First-principles data

Within DFT (LDA), the (001) surface of YCo4Sn6 (space group I-42m) (4.6 Å film) is found to have a vacuum work function of 4.8 eV.
the AlZnPtRu(110) surface (space group F-43m, #216) (8.5 Å film) was studied in hybrid DFT (HSE06) (remark: doubtful: it includes the strain energy of another functional's geometry), where its surface formation energy equals 2.1 J m⁻².